First-principles data

B2 RuAl [Pm-3m], Cu on Ru's site by DFT-r2SCAN (remark: not checked against measurements) => principal value of the isotropic elastic dipole tensor, P (positive = expansive) -1.0 eV